Computed values

Sr4Bi2O in I4mm, #107 was studied in r²SCAN+rVV10, where its volumetric mass density equals 5.95 g/cm^3, its signed distance to the hull of all other phases (positive above) equals -72 meV/atom and its cohesive energy equals 3.97 eV/atom. MgAgAs-type ScAuSn was studied in DFT (PBEsol), where its volumetric mass density equals 9.05 g/cm^3 and its signed distance to the hull of all other phases (positive above) equals -117 meV/atom. Within r2SCAN meta-GGA, LaSbN2 in Cc, #9 is found to have a volumetric mass density of 6.59 g/cm^3, a signed distance to the hull of all other phases (positive above) of 142 meV/atom and a cohesive energy of 4.66 eV/atom. LiIn2AsTe2 in P-4m2, #115 was studied in r²SCAN+rVV10, where its volumetric mass density equals 5.08 g/cm^3, its signed distance to the hull of all other phases (positive above) equals 8 meV/atom and its cohesive energy equals 3.11 eV/atom. Within r2SCAN meta-GGA, NaMg2Zr2TaN6 in Fddd, #70 is found to have a volumetric mass density of 6.35 g/cm^3, a signed distance to the hull of all other phases (positive above) of 51 meV/atom and a cohesive energy of 5.79 eV/atom. KMn7Pt24 in Pm-3m was studied in r2SCAN meta-GGA, where its volumetric mass density equals 17.38 g/cm^3, its signed distance to the hull of all other phases (positive above) equals 92 meV/atom, its cohesive energy equals 5.38 eV/atom and its Fermi-level density of states equals 0.80 per eV per atom. Within r2SCAN meta-GGA, cubic perovskite PrAlO3 is found to have a volumetric mass density of 6.72 g/cm^3 and a signed distance to the hull of all other phases (positive above) of 11 meV/atom. Within r2SCAN meta-GGA, Ba2ThTaO6 in I4/m, #87 is found to have a volumetric mass density of 8.09 g/cm^3, a cohesive energy of 6.82 eV/atom and a Fermi-level density of states of 0.34 per eV per atom. ZnGa2SnAs4 in I-4 was studied in r²SCAN+rVV10, where its volumetric mass density equals 5.46 g/cm^3, its signed distance to the hull of all other phases (positive above) equals 3 meV/atom and its cohesive energy equals 3.27 eV/atom. TcOs3 in P6_3/mmc, #194 was studied in r2SCAN meta-GGA, where its volumetric mass density equals 19.78 g/cm^3, its signed distance to the hull of all other phases (positive above) equals -14 meV/atom, its cohesive energy equals 7.67 eV/atom and its Fermi-level density of states equals 0.64 per eV per atom. Within r²SCAN+rVV10, Cs5Li6Sc36In27Te74 in R3, #146 is found to have a volumetric mass density of 5.47 g/cm^3, a signed distance to the hull of all other phases (positive above) of 64 meV/atom, a cohesive energy of 3.93 eV/atom and a Fermi-level density of states of 0.04 per eV per atom. Within r2SCAN meta-GGA, Ba2SrMoO6 in P2_1/c, #14 is found to have a volumetric mass density of 5.83 g/cm^3, a signed distance to the hull of all other phases (positive above) of -16 meV/atom and a cohesive energy of 5.72 eV/atom.